Computed values

* Al<sub>2</sub>HfSc<sub>4</sub> (11-20) surface (R-3m), 9.6 Å film: DFT-HSE06 (remark: doubtful: it includes the strain energy of another functional's geometry) surface energy σ 1.34 J/m^2
* Sr2IrAuIn4 (Amm2), neutral In-on-Au antisite, 32-atom cell: vdW-DF3-opt2 N(E) within ~0.4 eV of E<sub>F</sub> 0.472 states/eV per atom
* AlCsTe<sub>2</sub> (C2/c): DFT-PBEsol cell volume per atom 39.5 Å^3/atom
* V<sub>2</sub>Ti<sub>3</sub>ZrSi<sub>6</sub> (Pm), point defect Si<sub>Ti</sub>[0] (next to 8 Si and 4 Ti), 24-atom cell, from the pure elements: DFT-PBEsol formation energy E<sub>f</sub> 1.63 eV
* Zr<sub>8</sub>N<sub>3</sub>O<sub>2</sub> (C2/m): SevenNet-l3i5 (machine-learned potential) lowest ω<sub>opt</sub>(Γ) (< 0 if imaginary) 98.97 cm^-1
* PbSr<sub>3</sub>O<sub>4</sub> (Pm-3m): DFT-PBEsol harmonic average of the effective mass of holes over crystal directions 0.159 m_e, isotropic shear modulus μ (Hill approximation) 53.97 GPa, Young's modulus E in the Hill approximation 136.4 GPa, highest Γ-point phonon frequency of the simulation cell 276.5 cm^-1, VRH Poisson's ratio 0.264, polycrystalline longitudinal sound velocity 5.064 km s⁻¹
* Al<sub>2</sub>ZnSc<sub>2</sub> (P4/mbm), point defect Ga<sub>Al</sub>, 1 in 16: DFT-PBEsol N(E) within ~0.4 eV of E<sub>F</sub> 0.533 states/eV per atom
* Ba6Sr5CaMg4 (C2/m): DFT-r2SCAN cell volume per atom 49.5 Å^3/atom
* Rb<sub>2</sub>PoCl<sub>6</sub> (101) surface (I4/m), 11.9 Å film: BEEF-vdW ionization potential (IP) 7.14 eV
* Ti2Ru (Cmcm), (010) surface, 19.8 Å film: r2SCAN+D3(BJ)-ATM surface energy σ 2.81 J/m^2
* Lu<sub>2</sub>SbPO<sub>8</sub> (P-42m): DFT-r2SCAN formation energy -2.84 eV per atom
* Hf<sub>3</sub>S<sub>2</sub>Te<sub>4</sub> (P3m1), point defect I<sub>Te</sub> (site 1 of 4), 1 in 16: r2SCAN+D3(BJ) ΔE<sub>sub</sub> -0.28 eV
* 6H-perovskite Ru<sub>2</sub>CaBa<sub>3</sub>O<sub>9</sub>, point defect Ni<sub>i</sub>[0], 30-atom cell, from the pure elements: DFT-HSE06 (remark: not the ground state) formation energy E<sub>f</sub> -0.06 eV
* potassium hexafluoroarsenate (KAsF<sub>6</sub>) (C2/m), (001)-oriented surface, 8.4 Å film: DFT-r2SCAN E<sub>vac</sub> − E<sub>CBM</sub> 3.59 eV
* BaNi2SnSb (P4/nmm), (100) surface, 6.8 Å film: r2SCAN+rVV10 work function Φ 3.48 eV
* VNb<sub>2</sub>ZrN<sub>4</sub> (100) surface (Imm2), 5.9 Å film: DFT-HSE06 calculated energy gap 0.00 eV
* orthorhombic copper germanate (Pmma), nanosheet, 1 layer: r2SCAN+D3(BJ) (remark: not the ground state) ionization potential (IP) 6.85 eV
* MgS<sub>2</sub> (110) surface (Pa-3), 8.6 Å film: DFT-r2SCAN ionization potential (IP) 5.55 eV
* Zn<sub>3</sub>Zr (Pm-3m): r2SCAN+SOC N(E) within ~0.4 eV of E<sub>F</sub> 0.609 states/eV per atom
* BaSrAu4 (P6/mmm), neutral Sr-on-Ba antisite, 24-atom cell, from the pure elements: r2SCAN+D4 formation energy E<sub>f</sub> 0.18 eV
* In3GaAl2N6 (R3): DFT-r2SCAN cell parameter a 5.759 angstrom, unit-cell parameter c 16.41 angstrom
* RhSrGe<sub>3</sub> (100) surface (I4mm), 4.4 Å film: MGGAC N(E) within ~0.2 eV of E<sub>F</sub> 0.570 states/eV per atom
* NaHgPS4 (I-4), (100) surface, 12.7 Å film: DFT-HSE06 (remark: doubtful: the cells may differ in a second way, such as a distortion that only some of them made, so their differences needn't come from the stated change) ionization potential (IP) 6.31 eV
* MoNb<sub>7</sub> (100) surface (I4/mmm), 9.2 Å film: DFT-PBEsol surface energy σ 2.39 J/m^2